Calculations on one impact of a neutral 5 eV H atom on structurally rearranged model of a-Si3N4 with F and NH species (incidence normal to the surface, impact site 0.1 Å from the uppermost Si atom, passing 0.69 Å from F sitting 0.6 Å above the top and 0.10 Å from Si sitting 0.8 Å below the top, target at 0 K, depths relative to the host's topmost atom, positive down) with r2SCAN molecular dynamics (remark: the total energy wasn't well conserved; one trajectory, not a mean; a learned potential made the glass) yield a kinetic energy of the projectile (at 14.6 fs) of 3.89 eV, a kinetic energy of the projectile (at 16.9 fs) of 3.99 eV, a kinetic energy of the projectile (at 24.1 fs) of 0.51 eV, a kinetic energy of the projectile (at 26.4 fs) of 1.83 eV, a kinetic energy of the projectile (at 36.7 fs) of 3.47 eV and a kinetic energy of the projectile (at 44.1 fs) of 3.28 eV.
With r2SCAN molecular dynamics, we obtain for one impact of a neutral 25 eV Ar atom on reconstructed a-Al2O3 surface with F (projectile launched perpendicular to the surface, aimed to miss fluorine at height 0.7 Å by 1.32 Å and aluminum at depth 0.5 Å by 1.45 Å, 0 K substrate, negative depths lie above the highest host atom) (remark: one trajectory, not a mean; a learned potential made the glass) a kinetic energy of the projectile (at 1.2 fs) of 25.02 eV, a kinetic energy of the projectile (at 7.1 fs) of 24.90 eV, a kinetic energy of the projectile (at 13 fs) of 23.86 eV, a kinetic energy of the projectile (at 19 fs) of 20.26 eV, a kinetic energy of the projectile (at 25.5 fs) of 17.21 eV and a kinetic energy of the projectile (at 32.5 fs) of 13.68 eV.
With r2SCAN molecular dynamics, we obtain for one impact of a neutral 25 eV Ar atom on Si(111) fully capped with H on top Si sites, 5.2 nm⁻² of which have been exchanged for Br (normal incidence, aimed 0.1 Å from the highest Si atom, on a line passing 0.11 Å from an H 1.5 Å above the top and 0.10 Å from an Si at the top, slab at 0 K, depths below the host's highest atom, negative above it) (remark: one trajectory, not a mean) a kinetic energy of the projectile (at 1.2 fs) of 25.03 eV, a kinetic energy of the projectile (at 7.1 fs) of 24.91 eV, a kinetic energy of the projectile (at 13 fs) of 23.93 eV, a kinetic energy of the projectile (at 19 fs) of 19.55 eV, a kinetic energy of the projectile (at 22.1 fs) of 15.26 eV and a kinetic energy of the projectile (at 26.5 fs) of 11.60 eV.
With r2SCAN molecular dynamics, we obtain for one impact of a neutral 50 eV Ar atom on aminated monoclinic HfO2(001), with 3.8 bridging NH2 and 3.8 bridging OH per nm², after adding 3.8 HF per nm² (θi = 0°, b = 0.12 Å from F at +0.3 Å and 1.94 Å from Hf at −0.8 Å relative to the top, T_slab = 0 K, at max force on the projectile) (remark: the total energy wasn't well conserved; one trajectory, not a mean) a kinetic energy of the projectile of 23.51 eV.
With r2SCAN molecular dynamics, we obtain for one impact of a neutral 50 eV Ar atom on uncovered Cu(111) substrate (incident axis tilted 55° from the surface normal, two top-layer Cu atoms 1.03 and 1.82 Å off axis, slab T = 0 K, depth from the top host atom (+ below, − above)) (remark: one trajectory, not a mean) a kinetic energy of the projectile (at 0.8 fs) of 50.03 eV, a kinetic energy of the projectile (at 5 fs) of 49.99 eV, a kinetic energy of the projectile (at 9.2 fs) of 49.93 eV, a kinetic energy of the projectile (at 13.4 fs) of 49.77 eV, a kinetic energy of the projectile (at 17.6 fs) of 49.41 eV and a kinetic energy of the projectile (at 21.8 fs) of 48.67 eV.
With r2SCAN molecular dynamics, we obtain for one impact of a neutral 50 eV Ar atom on reconstructed a-SiO2 surface with F (incident 30° off normal, on a line 1.24 Å from O 2.6 Å below the top and 1.90 Å from Si 4.0 Å below the top, slab at 0 K, depth measured down from the highest host atom, negative above it) (remark: one trajectory, not a mean; a learned potential made the glass) a kinetic energy of the projectile (at 0.8 fs) of 50.02 eV, a kinetic energy of the projectile (at 5 fs) of 49.99 eV, a kinetic energy of the projectile (at 9.2 fs) of 49.79 eV, a kinetic energy of the projectile (at 13.4 fs) of 49.40 eV, a kinetic energy of the projectile (at 17.6 fs) of 48.99 eV and a kinetic energy of the projectile (at 21.9 fs) of 48.03 eV.